Simulation summary

| crystal | case | functional | remark | result |
|---|---|---|---|---|
| unpassivated Ru(0001) surface | reaction AlMe2* → AlMe* + Me* (further dissociation; following AlMe3 → AlMe2* + Me*; the grafted Al is bonded to three Ru of the surface), 1.01 nm² supercell | rev-vdW-DF2//r2SCAN+rVV10 | not checked against measurements; a higher saddle may lie on the way; a ligand had already left the adsorbed group, unlike in the equation; other bonds change too; the starting fragment isn't quite the equation's; the surface rearranged as it relaxed | barrier for the reverse reaction 0.39 eV |
| 2×1-reconstructed Ge(001), otherwise H-terminated | reaction SiH2Cl* + H* → SiH2* + HCl(g) (elimination from an adsorbed fragment; the group's Cl leaves with the other site's H) at neighbouring atoms of two dimers in one row (Ge-SiH2Cl and Ge-H), 2.56 nm² supercell | r2SCAN+rVV10 | not checked against measurements; the path's product lies well above the lowest | reverse activation energy from the adsorbed products 0.05 eV; E_a,overall incl. desorption (largest energy increase from any state to a later one) 3.01 eV |
| Ge dangling bond back-bonded to three Ge atoms near the GeO2/Ge(001) interface | 0.9 Å into the Ge from interface 1, total charge 0, reaction: Ge• + H2 → Ge-H + H | RPBE | one path at one site in one model; the end is hardly a minimum; not checked against measurements | reverse energy barrier 0.02 eV; reaction energy ΔE_r (E_FS − E_IS) 1.70 eV |
| O vacancy near the interface of La-doped HfO2/SiO2 on Si(001) | 1.8 Å into the amorphous HfO2 from interface 2, the first interface of SiO2 with HfO2, total charge +1, reaction: H in the O vacancy → the vacancy + H on a nearby anion | HISS | one path at one site in one model; the products have a lower arrangement; not checked against measurements | reverse energy barrier 0.74 eV; reaction energy ΔE_r (E_FS − E_IS) 2.59 eV |
| Si(111):H with one H per top Si | etch step (*Si)GeBr3 + Br(g) → *Si• + GeBr4(g) (Br• breaking the last Ge-Si back bond, from the Ge side), 1.15 nm² supercell | r2SCAN+rVV10 | this method missed its lab check on barriers; a barrierless path may exist; semilocal DFT tends to lower or remove radicals' barriers; the saddle covers only a later part of the step; the saddle covers only part of the step | reverse activation energy from the adsorbed products 0.74 eV |
| bare TiN(100) | etch step *NH2 + *NH → *N + NH3(g) (NH3 forming from NH2 and a neighbouring NH; once the site has reacted with 3 HCl), 1.16 nm² cell | rev-vdW-DF2//r2SCAN+rVV10 | not checked against measurements; a higher saddle may lie on the way; its electronic state is in doubt; the initial surface may have a lower form; the saddle covers only a later part of the step; the saddle covers only part of the step | reverse activation energy from the adsorbed products 1.49 eV |
| regular As-As bond near the Al2O3/As-terminated In0.5Ga0.5As(001) interface | 1.2 Å into the In0.5Ga0.5As from interface 2, the lower As-terminated (001) face of In0.5Ga0.5As against Al2O3, total charge 0, reaction: As-As + H2O → As-OH + H-As | HSE06 | one path at one site in one model; an end point may not be fully relaxed; the end is hardly a minimum; more than one step, with one saddle converged; not checked against measurements | reverse energy barrier 0.01 eV |
| fluorine-passivated β-Ga2O3(010) with 11.6 fluorine atoms per nm² | ligand transfer F* + AlCl(CH3)2 → Cl* + AlF(CH3)2, which hands Cl to a top Ga atom (originally bonded to 3 F and 2 O; already with 1 Cl in place of as many F), 1.37 nm² supercell | rev-vdW-DF2//r2SCAN+rVV10 | r2SCAN+rVV10 missed its lab check on barriers; a higher saddle may lie on the way; other bonds change too; the surface is metastable, as it has a lower form | reverse activation energy from the adsorbed products 0.37 eV |
| β-Si3N4(0001) surface with 6.0 NH2 groups and 6.0 NH groups per nm² | etch step (*N)2SiF2 + MeOH(g) → (*N)SiF2(OCH3) + *NH (MeOH breaking the Si-N back bond; once the site has reacted with 1 HF; the site also has a dative bond to *NH2), cell area 1.50 nm² | HSE06-D3(BJ)//r2SCAN+rVV10 with a ωB97M-V cluster correction | r2SCAN+rVV10 missed its lab check on barriers; other bonds change too | reverse activation barrier 2.43 eV |
| a regular Hf-O bond near the interface of amorphous HfO2 on amorphous InGaZn4O7 | 0.9 Å into the amorphous HfO2 from interface 1, total charge 0, reaction: Hf-O + H2 → Hf-H + H-O | HISS | one path at one site in one model; not checked against measurements | reverse energy barrier 1.02 eV |
| regular Hf–O bond near the interface between amorphous In2O3 and amorphous HfO2 on top of it | 2.0 Å into the amorphous HfO2 from interface 1, total charge 0, reaction: Hf-O + H2 → Hf-H + H-O | RPBE | one path at one site in one model; an end point may not be fully relaxed; the path dips below its end; the products have a lower arrangement; not checked against measurements | reverse energy barrier 0.58 eV; reaction energy ΔE_r (E_FS − E_IS) 1.04 eV |
| bilayer-stepped 4H-SiC(000-1), otherwise H-saturated | reaction SiH4(g) → SiH3* + H* (dissociative adsorption) at two neighbouring atoms of a step's edge (bare Si and bare Si), 2.62 nm² supercell | RPBE//r2SCAN+rVV10 | r2SCAN+rVV10 missed its lab check on barriers; a barrierless path may exist; a spin crossing wasn't calculated; its electronic state is in doubt | barrier for the reverse reaction 2.48 eV |
| Nb(110) with 3.3 Cl per nm² on its terrace | etch step *NbO + *Cl → NbOCl(g) (the Nb is an adatom, and takes Cl from the terrace), 1.23 nm² cell | RPBE//r2SCAN+rVV10 | not checked against measurements | reverse activation energy from the adsorbed products 0.18 eV |
| regular network O atom close to the interface of amorphous HfO2 on amorphous In3GaZn2O8 | 3.4 Å into the amorphous HfO2 from interface 2, total charge +1, reaction: O-H → H on another O, sought towards the channel's middle | r2SCAN | one path at one site in one model; the products have a lower arrangement; not checked against measurements | reverse energy barrier 0.31 eV; reaction energy ΔE_r (E_FS − E_IS) -0.06 eV |
| α-quartz SiO2(0001) surface with 9.7 F atoms/nm² | etch step (*O)SiF3 + HF(g) + H2O(g) → *OH + H2O(g) + SiF4(g) (HF breaking the last Si-O back bond, with H2O as the proton's relay; once the site has reacted with 1 HF), cell area 1.44 nm² | RPBE//r2SCAN+rVV10 | r2SCAN+rVV10 missed its lab check on barriers; a higher saddle may lie on the way; the saddle covers only a later part of the step; the saddle covers only part of the step | reverse activation energy relative to the adsorbed products 2.19 eV |
| Si(001)/SiO2 interface, model 2 | Si dangling bond (backed by three Si, a centre of the Pb family) near the interface, 1.2 Å into the Si from interface 2, total charge 0, reaction: Si-H + H′2 → Si-H′ + HH′ | r2SCAN+rVV10 | one path at one site in one model; the same calculation in HSE06 missed its lab check | reverse energy barrier 2.50 eV |